Computed values

| Compound | Symmetry | Functional | Remark | Formation energy per atom [eV atom⁻¹] |
|---|---|---|---|---|
| Pb₃SiGe₄ | Amm2, orthorhombic | N12 | - | 0.4 |
| Mg₅Zn | P6̄m2, hexagonal | LAK | - | 0.0 |
| Hf2Nb2C3N | Pmmm | MS-PBEl | - | -0.9 |
| TaPt | P4/nmm | r2SCAN | - | -0.7 |
| BaHfSb2O8 | C2/m | r2SCAN+D3(BJ)-ATM | - | -2.3 |
| SrCaPd₂Ga₂ | P3̄m1, trigonal | WC | - | -0.7 |
| spinel ZnGa2O4 | Fd-3m | PBEsol+D3(BJ) | doubtful: it includes the strain energy of another functional's geometry | -1.9 |
| Ga₂S₂Te | Cc, monoclinic | PBEsol | - | -0.5 |
| TiAuZnGa | Pmmm | r2SCAN+rVV10 | - | -0.4 |
| CGe₂Pb₅ | I4̄2m, tetragonal | PBEsol | - | 0.6 |
| Mg₂ZnCu₂O₅ | Imm2, orthorhombic | r2SCAN+rVV10 | - | -1.7 |
| BeAg₂GeTe₄ | I4̄2m, tetragonal | r2SCAN+rVV10 | doubtful: it includes the strain energy of another functional's geometry | -0.1 |